Simulation summary

Formula; Space group; Case; Theory; Remark; Result
Al (aluminum); Fm-3m; (111) cleavage through a layer of substitutional In on Al sites, 3.63 In atoms/nm² (1 per 4 primitive surface cells), charge-neutral supercell, cleaved between atomic layers 2.30 Å apart; r2SCAN+rVV10 on r2SCAN geometries; not checked against measurements; "change in the rigid work of separation per In atom (from the pure crystal's) -0.61 eV; peak traction (in rigid separation, estimated at r2SCAN's peak opening) 11.0 GPa; relative change in the peak traction (from the pure crystal's, estimated at r2SCAN's peak opening) -21.5 %"
Si; Fd-3m; cleavage through a sheet of In on Si sites in the (100) plane, 1.69 In per nm² or 1 per 4 primitive cells of the plane, neutral cell, cut between atomic planes 1.36 Å apart; DFT (r2SCAN); not checked against measurements; "change in the rigid work of separation per In atom (from the pure crystal's) -2.27 eV; peak traction (in rigid separation) 28.5 GPa; relative change in the peak traction (from the pure crystal's) -15.6 %"